DFT results

- orthorhombic Hf0.5Zr0.5O2(100) film on an amorphous SiO2 substrate, O vacancy (charge 0; 5.8 Å into the amorphous SiO2 from the interface; nearest its centre are Si at 1.2 Å, Si at 1.3 Å and O at 2.1 Å) in a stack: PBEsol on HSE06 geometries (remark: atoms' shifts narrowly missed their lab check; one small model of the interface; the alloy is an ordered stand-in) initial-state Si 2p binding-energy shift caused by the defect (one atom 3.8 Å from the defect's centre, the 2nd highest in value of 3 sorts there) -0.02 eV, initial-state Si 2p binding-energy shift caused by the defect (one atom 3.8 Å from the defect's centre, the highest in value of 3 sorts there) 0.06 eV, initial-state O 1s binding-energy shift caused by the defect (mean over 2 atoms 4.0 Å from the defect's centre) -0.07 eV